Simulation summary

SiO2(101) surface (α-cristobalite) bearing 4.9 OH/nm² as single silanols, reaction O-H* + CoCl2(tmeda) → O-CoCl(tmeda)* + HCl (first ligand exchange; tmeda = tetramethylethylenediamine), A = 1.63 nm² per surface cell / transition-state theory on rev-vdW-DF2//r²SCAN+rVV10 (remark: r2SCAN+rVV10 missed its lab check on barriers; the saddle may be that of another motion) / log10 of the rate constant in s⁻¹ from the adsorbed state at 100 °C -0.4 / log10 of the rate constant in s⁻¹ from the adsorbed state at 200 °C 2.3 / log10 of the rate constant in s⁻¹ from the adsorbed state at 300 °C 4.1 / log10 of the rate constant in s⁻¹ from the adsorbed state at 400 °C 5.3